At the DD-PBE0 level, N on O's site in amorphous Ga-Zn oxide (Ga:Zn = 1:5) (at an O site originally bonded to Zn at 1.88 Å, Zn at 1.90 Å, Ga at 1.98 Å, Fermi level at the conduction band minimum, against ½N2 and ½O2) (remark: a learned potential made the glass; not checked against measurements, and a related check on crystals missed; a single hole may be bound too weakly; one site in one model) shows a formation energy in charge state 0 of 4.66 eV. According to HISS, an interstitial O2 molecule in amorphous In-Ga-Zn oxide (In:Ga:Zn = 1:4:1) (at a site beside a void where it rests at charge 0 as a triplet O2 molecule, with O bonded to no metal, and O bonded to In at 2.62 Å, Fermi level at the conduction band minimum, against O2 gas) (remark: a learned potential made the glass; not checked against measurements, and a related check on crystals missed; without dispersion; one site in one model) has a formation energy in charge state -1 of -0.11 eV and a formation energy in charge state -2 of -1.31 eV. At the r²SCAN+rVV10//rev-vdW-DF2 level, CH2OH* on CH2CHCH2-precovered Rh(111), 3.0 CH2CHCH2 nm⁻² (1.01 nm² surface supercell) (remark: the same calculation in rev-vdW-DF2 missed its lab check on clean surfaces; the slab's lower magnetic state isn't used) shows a ΔE_form with CH4, H2O and H2 gases as the energy reference of 1.06 eV and an adsorption energy difference from the bare surface (positive if weaker) of 0.19 eV. At the rev-vdW-DF2 level, the Mo(OH)/Mo(110) adsorption system (remark: this method missed its lab check) shows a formation energy relative to Mo(s), H2O(g) and H2(g) of 0.07 eV. At the r²SCAN+rVV10//rev-vdW-DF2 level, the CH3CC/Ru(10-15) adsorption system (remark: the same calculation in rev-vdW-DF2 missed its lab check) shows a formation energy relative to CH4(g) and H2(g) of 1.93 eV. At the rev-vdW-DF2 level, adsorbed CH3CH2CHC on Ni/Si-terminated NiSi(111) (remark: this method missed its lab check) shows a formation energy relative to CH4(g) and H2(g) of 2.94 eV. According to HISS, N-vacancy defect near the interface between Al2O3 and GaN(0001) (1.5 Å into the GaN from interface 1, the Ga face, (0001), of GaN against Al2O3, at a site bonded to 4 Ga, Fermi level at the VBM of GaN, against N2 molecules) (remark: one site in one model; the defect moves or rebonds away from this site; includes a wider rearrangement of the stack; not checked against measurements) has a defect formation energy in charge state +2 of -1.26 eV and a defect formation energy in charge state +1 of -0.03 eV. According to HSE, oxygen vacancy (V_O) close to the interface between amorphous SiO2 and amorphous InGaZnO4 (model 2) (with the Fermi level at the a-InGaZnO4 VBM and O2 molecules as reference state, 5.7 Å into a-SiO2 from interface 2, 2 silicon neighbors) (remark: one site in one model; not converged with the cell's size; not checked against measurements) has a defect formation energy in charge state +1 of 3.40 eV. According to optB88-vdW//rev-vdW-DF2, SiH3* on Ir(111) at an acac precoverage of 1.9 nm⁻² (1.61 nm² cell, acac: acetylacetonate) (remark: the same calculation in rev-vdW-DF2 missed its lab check on clean surfaces; a bond is so stretched that an adsorbate may be little more than its pieces) has a formation energy relative to SiH4(g) and H2(g) of -1.88 eV. According to HISS, substitutional F at the O site in amorphous InGaZnO4 quenched at 270 K/ps (O site with d(O–Ga) = 1.83 Å, d(O–Zn) = 2.02 Å and d(O–In) = 2.14, 2.21 Å in the defect-free cell, ε_F at CBM, μ = ½E(F2) and ½E(O2)) (remark: a learned potential made the glass; not checked against measurements; one site in one model; includes a lasting rearrangement of the glass) has a formation energy in charge state -1 of 1.19 eV. At the r²SCAN+rVV10//rev-vdW-DF2 level, SiHBr2 adsorbed on Si/Ti-terminated C54-TiSi2(131) (axes a < b < c) (remark: the same calculation in rev-vdW-DF2 missed its lab check; some starts fell apart, so it may be short-lived) shows a ΔE_form with HBr, SiH4 and H2 gases as the energy reference of -3.78 eV. According to DD-PBE0, Cl on O's site in amorphous In-Ga oxide (In:Ga = 1:2) (at an O site originally bonded to Ga at 1.84 Å, Ga at 1.88 Å, In at 2.17 Å, Fermi level at the conduction band minimum, against ½Cl2 and ½O2) (remark: a learned potential made the glass; not checked against measurements; one site in one model; includes a lasting rearrangement of the glass) has a formation energy in charge state -1 of 3.00 eV. According to RPBE//rev-vdW-DF2, CH2CHCHC adsorbed on Si-terminated hexagonal MoSi2(10-11) (remark: the same calculation in rev-vdW-DF2 missed its lab check) has a formation energy relative to CH4(g) and H2(g) of 5.33 eV. At the r²SCAN+rVV10//rev-vdW-DF2 level, TiHCpCl2 adsorbed on Al-terminated γ-TiAl(110) (remark: the same calculation in rev-vdW-DF2 missed its lab check; the energy of spin polarization is rev-vdW-DF2's; the slab's lower magnetic state isn't used) shows a formation energy taking Ti(s), CH4(g), HCl(g) and H2(g) as the reference states of 0.73 eV. At the rev-vdW-DF2 level, BOCH(CH2N(CH3)2)(CH3) on Cu(111) (remark: this method missed its lab check) shows a formation energy, gas references BH3, H2O, CH4, NH3 and H2 of 2.48 eV. According to RPBE//rev-vdW-DF2, Co(cyclo[CCHCHCHCH])Cp adsorbed on Co/Si-terminated CoSi(100) (remark: the same calculation in rev-vdW-DF2 missed its lab check) has a formation energy relative to Co(s), CH4(g) and H2(g) of 13.34 eV.